DFT (PBEsol) gives Ir7Y4Ge6 (Im-3m) (remark: without LO-TO splitting) a highest phonon wavenumber at q = 0 (without LO–TO splitting) of 250 cm⁻¹.

r2SCAN meta-GGA predicts that Al2FeV3C2 (P3m1) (-2% biaxial strain in the (0001) plane) has a length of lattice vector a of 2.832 Å, a unit-cell edge length c of 12.97 Å, a D_calc of 5.283 g cm⁻³, a mean nearest-neighbor separation of 2.147 Å, a minimum first-shell distance around C of 1.947 Å and a longest C bond length in the first coordination shell of 2.000 Å.